{"formula": "InAlSn", "sg": "No. 216", "xc": "r2SCAN meta-GGA", "mean Bader charge on indium atoms [e]": -0.07, "mean Bader charge on aluminum atoms [e]": 0.56, "mean Bader charge on tin atoms [e]": -0.49}
{"formula": "CaAgZn2Ga2", "sg": "P-3m1", "xc": "r2SCAN meta-GGA", "mean Bader charge on calcium atoms [e]": 1.38, "mean Bader charge on silver atoms [e]": -0.27, "mean Bader charge on zinc atoms [e]": -0.18, "mean Bader charge on gallium atoms [e]": -0.38}
{"formula": "SrZn2Al6", "sg": "No. 123", "xc": "r2SCAN meta-GGA", "mean Bader charge on strontium atoms [e]": 1.32, "mean Bader charge on zinc atoms [e]": -1.10, "mean Bader charge on aluminum atoms [e]": 0.15}
{"formula": "La2NiRh3", "sg": "No. 166", "xc": "r2SCAN meta-GGA", "mean Bader charge on lanthanum atoms [e]": 1.31, "mean Bader charge on nickel atoms [e]": -0.28, "mean Bader charge on rhodium atoms [e]": -0.78}
{"formula": "NaCuHfS3", "sg": "No. 11", "xc": "r2SCAN meta-GGA", "mean Bader charge on sodium atoms [e]": 0.88, "mean Bader charge on copper atoms [e]": 0.40, "mean Bader charge on hafnium atoms [e]": 2.22, "mean Bader charge on sulfur atoms [e]": -1.17}
{"formula": "C14H14CuN4O8", "sg": "No. 2", "xc": "r²SCAN+rVV10", "mean Bader charge on copper atoms [e]": 1.21, "mean Bader charge on carbon atoms [e]": 0.86, "mean Bader charge on oxygen atoms [e]": -1.25, "mean Bader charge on nitrogen atoms [e]": -1.34, "mean Bader charge on hydrogen atoms [e]": 0.15}
{"formula": "CrMn2CuN", "sg": "No. 115", "xc": "r2SCAN meta-GGA", "mean Bader charge on chromium atoms [e]": 0.83, "mean Bader charge on manganese atoms [e]": 0.77, "mean Bader charge on copper atoms [e]": -0.69, "mean Bader charge on nitrogen atoms [e]": -1.69}
{"formula": "C10H5Ag2N3O4", "sg": "Cc", "xc": "r²SCAN+rVV10", "mean Bader charge on silver atoms [e]": 0.62, "mean Bader charge on carbon atoms [e]": 0.65, "mean Bader charge on oxygen atoms [e]": -1.24, "mean Bader charge on nitrogen atoms [e]": -1.27, "mean Bader charge on hydrogen atoms [e]": 0.21}